Computed values

We ran B3LYP-D4/C-PCM with no outer waters on [Hf(C2H3O2)2(OH)2(H2O)2](aq) (pentagonal bipyramidal, singlet, ligand bound by 3 carboxyl O; ligand, in any protonation state: acetate) and found that its shortest Hf–O(carboxyl) bond length is 2.185 Å, its longest Hf–O(carboxyl) bond length is 2.291 Å, its smallest Hf–O bond length to a hydroxido ligand is 1.994 Å, its longest Hf–OH bond length is 2.032 Å, its shortest Hf–OH2 bond length is 2.262 Å and its longest Hf–OH2 bond length is 2.291 Å.